First-principles data

Calculations on the (100) surface of NbRuNiAl in I-4m2 (4.0 Å film) with GGA-PBEsol yield an electron work function of 4.1 eV.